Simulation summary

At the HSE06 hybrid DFT level, an O vacancy near the interface of amorphous Al2O3 on amorphous InGaZnO4 (5.1 Å into the amorphous InGaZnO4 from interface 1, at a site bonded to 2 Ga + 2 Zn) (remark: one site in one model; a metastable level; the glass itself may hold the carrier; this method missed its lab check; includes rebonding) shows a vertical level above valence band of amorphous InGaZnO4 (charge 0 to +1) of 1.18 eV, a relaxation energy after the vertical transition (charge 0 to +1) of 1.28 eV and a mass-weighted displacement ΔQ between the charge states (+1/0) of 7.8 amu^½ Å.
According to HSE06 hybrid DFT, hydrogen interstitial close to the amorphous HfO₂/amorphous InGaZnO₄ interface (d = 5.4 Å from interface 2 into a-InGaZnO₄, bonding: 1 O (q = +1), 1 O (q = -1)) (remark: one site in one model; one charge is only metastable; the H stays a proton, with its electrons on the stack's own atoms; its depth differs with its charge; this method missed its lab check; includes rebonding) has a vertical level above valence band of amorphous InGaZnO4 (charge 0 to +1) of 2.13 eV, a relaxation energy after the vertical transition (charge 0 to +1) of 2.02 eV and a mass-weighted displacement ΔQ between the charge states (+1/0) of 15.1 amu^½ Å.
At the HSE06 hybrid DFT level, interstitial O near the interface of amorphous SiO2 on amorphous InGaZnO4 (model 2) (1.1 Å into the amorphous InGaZnO4 from interface 2, bonded to 2 In + 1 Zn at charge +2, bonded to 2 In + 1 Zn at charge -2) (remark: one site in one model; a metastable level; not converged with the cell's size; this method missed its lab check; includes rebonding) shows a vertical level above valence band of amorphous InGaZnO4 (charge -1 to -2) of 3.47 eV, a relaxation energy after the vertical transition (charge -1 to -2) of 1.99 eV and a mass-weighted displacement ΔQ between the charge states (-1/-2) of 14.5 amu^½ Å.